{"formula": "YAgS₂ (yttrium silver sulfide)", "sg": "#12", "case": "(1 0 0) surface plane, 13.0 Å slab", "xc": "DFT-PBEsol", "calculated band gap Eg [eV]": 1.90}
{"formula": "KSrNb₂O₆ (potassium strontium niobium oxide)", "sg": "#65", "case": "substitutional N impurity at the O site (N_O) (site 1 of 2), substituted fraction x = 1/18", "xc": "HSE03", "density of states within about 0.4 eV of the Fermi energy [states/eV per atom]": 0.148}
{"formula": "Fe-Ni compound Fe₇Ni₂", "case": "(0001)-oriented film, ~7 Å slab cut parallel to the {111} planes of the cubic parent structure", "xc": "HISS", "density of states within about 0.2 eV of the Fermi energy [states/eV per atom]": 0.220, "spin polarization near the Fermi level [%]": 8.30, "largest local spin magnetic moment μ_spin [μB]": 3.309}
{"formula": "Y-Ir-Ag compound Y₄IrAg₃", "sg": "#123", "xc": "DFT-PBEsol", "mean atomic volume [A^3/atom]": 22.0}
{"formula": "Te₂As₂S", "sg": "#166", "case": "two-dimensional crystal, 2 layers thick", "xc": "rVV10", "VBM depth below vacuum [eV]": 5.07}
{"formula": "Ga5AlN6", "sg": "C222", "case": "neutral F interstitial, 24-atom cell, from the pure elements", "xc": "DFT (LDA)", "remark": "doubtful: it includes the strain energy of another functional's geometry", "formation energy E_f [eV]": 0.97}
{"formula": "CaThI₆ (calcium thorium iodide)", "sg": "#12", "case": "two-dimensional crystal, 2 layers thick", "xc": "DFT-r2SCAN", "VBM depth below vacuum [eV]": 6.71}
{"formula": "Ru3Co2Cu", "sg": "Amm2", "xc": "DFT (LDA)", "magnetic moment per atom [μB/atom]": 0.36}
{"formula": "Pd₁₂InSb₃ (palladium indium antimonide)", "sg": "#123", "case": "neutral In on the Pd site (In_Pd) (site 4 of 5), 32 atoms per supercell", "xc": "DFT-r2SCAN", "average outward movement of the atoms coordinating the defect site [angstrom]": 0.052, "greatest distance moved by any host atom [angstrom]": 0.265}
{"formula": "GeSi₂C₂Sn", "sg": "#186", "case": "neutral Sn on the Ge site (Sn_Ge), pure-element reservoirs, 36-atom supercell", "xc": "DFT-HSE06", "remark": "doubtful: it includes the strain energy of another functional's geometry", "formation energy E_f [eV]": 1.64}
{"formula": "TaNbWSi6", "sg": "Fmm2", "xc": "DFT-r2SCAN", "heat of formation [eV atom⁻¹]": -0.37}
{"formula": "Sr-Pt-Zn compound Sr₂Pt₃Zn₆", "case": "(101̄0)-oriented film, approximately 13 Å thick, indexed in the ordered unit cell, with Pd on the outermost Pt sites", "xc": "DFT-PBEsol", "density of states within about 0.2 eV of the Fermi energy [states/eV per atom]": 0.427}
{"formula": "Co-Pd compound Co₂Pd", "sg": "#189", "case": "(101̄0) surface plane, 11.7 Å slab", "xc": "DFT-HSE06", "remark": "doubtful: the cells may be in different spin or electronic states, so their differences needn't come from the stated change", "density of states within about 0.2 eV of the Fermi energy [states/eV per atom]": 0.231, "spin polarization near the Fermi level [%]": -8.93, "largest local spin magnetic moment μ_spin [μB]": 2.276}
{"formula": "Zr-Pd-In compound ZrPdIn₂", "sg": "#63", "case": "(1 1 0) surface plane, 8.1 Å slab", "xc": "r2SCAN+rVV10", "γ_surf [J/m²]": 1.72}
{"formula": "ZrTiAu2In4", "sg": "Cmmm", "xc": "DFT-PBEsol", "mean atomic volume [A^3/atom]": 19.4}
{"formula": "α-Ta₂C", "sg": "#164", "case": "substitutional Ge impurity at the Ta site (Ge_Ta), substituted fraction x = 1/18", "xc": "r2SCAN+SOC", "energy of substitution [eV]": 3.71}